First-principles data

Crystal  Symmetry  System  measured  Functional  Remark  Electron affinity [eV]
silicon dioxide  -  (001)-oriented slab, about 9 Å thick, with S for the outermost O  -  DFT (LDA)  -  4.44
Bi$_{2}$Sb$_{2}$S$_{3}$Te$_{3}$(010)  Cm  6.2 Å film  -  DFT-PBE  doubtful: the cell's symmetry or starting geometry may have kept it from a lower structure  4.33
Ruddlesden-Popper barium orthostannate(001)  -  13.2 Å film  -  HSE06@PBE  -  0.94
diamond (carbon)  -  (111) surface plane, 16.5 Å film, hydrogen-capped  -  PBE+D3(BJ)  -  0.82
Ge2SeTe  Cm  (010) surface, 8.1 Å film  -  hybrid DFT (HSE06)  -  3.95
CuPt-ordered InAs$_{0.5}$Sb$_{0.5}$(11$\bar{2}$0)  R3m  4.5 Å film  -  hybrid DFT (HSE06)  -  3.46
Sb$_{2}$Se$_{2}$Te  R3m  2D form, 1 layer  -  PBE+D3(BJ)  doubtful  4.67
rutile TiO2  P42/mnm  (110) surface, 16.2 Å film  TiO2 (rutile, P42/mnm): electron affinity = 4 eV (single crystal, derived from Au barrier height, assuming effective mass 9 m0, Au Schottky barrier)  DFT (LDA)  -  6.03
rubidium fluorosilicate(110)  Fm$\bar{3}$m  12.2 Å film  -  DFT-PBE  -  1.52
ordered HgS$_{0.5}$Se$_{0.5}$(11$\bar{2}$0)  P3m1  4.2 Å film  -  DFT (r2SCAN)  -  4.05
ScInAl2N4  P3m1  (11-20) surface, 8.3 Å film  -  DFT (LDA)  -  3.68
potassium bismuth sulfide(110)  P4/mmm  11.8 Å film  -  DFT-PBE  -  4.12
Zr$_{2}$N$_{2}$ClBr  -  2D form  -  PW91  doubtful  4.95
TiGe2O6  C2  (001) surface, 17.6 Å film  -  PBE+U  -  4.15
gallium(III) arsenide  -  (10$\bar{1}$0)-oriented slab, about 10 Å thick, with N for the outermost As  -  HSE06@PBE  -  4.70
ordered InSe$_{0.5}$S$_{0.5}$  R3m  2D form, 4 layers  -  PBE+D3  doubtful  5.24